First-principles data

r2SCAN+rVV10 run on Ni2PTe2 (P63/mmc), freestanding sheet, 2 ML finished: average DOS within approximately ±0.2 eV of the Fermi level = 0.494 states/eV per atom
AM05 run on Li, (0001) surface slab, thickness ≈ 15 Å, Mn substituted for the outermost Li finished: average DOS within approximately ±0.2 eV of the Fermi level = 0.716 states/eV per atom, spin polarisation in the vicinity of the Fermi level = -38.79 %, largest local spin magnetic moment μ_spin = 4.260 μB
N12 run on TiNiSi-type NiMnGe(010) slab, t_film = 7.3 Å (remark: doubtful) finished: average DOS within approximately ±0.2 eV of the Fermi level = 0.851 states/eV per atom
DFT (PBEsol) run on TiHf4C2N3(001) slab (Immm), t_film = 7.9 Å finished: average DOS within approximately ±0.2 eV of the Fermi level = 0.390 states/eV per atom
rev-vdW-DF2 run on ZrHfS3Te (Pm), freestanding sheet, 1 monolayer finished: average DOS within approximately ±0.2 eV of the Fermi level = 0.195 states/eV per atom
HSEsol run on AlGa2Pd4Ca(10-10) slab (R-3m), t_film = 6.2 Å finished: average DOS within approximately ±0.2 eV of the Fermi level = 0.380 states/eV per atom
DFT (LDA) run on GaPtCoTi(100) slab (I-4m2), t_film = 9.6 Å finished: average DOS within approximately ±0.2 eV of the Fermi level = 0.689 states/eV per atom
DFT (r2SCAN) run on Rh4Zr3Mg (R-3m) finished: average DOS within approximately ±0.2 eV of the Fermi level = 0.773 states/eV per atom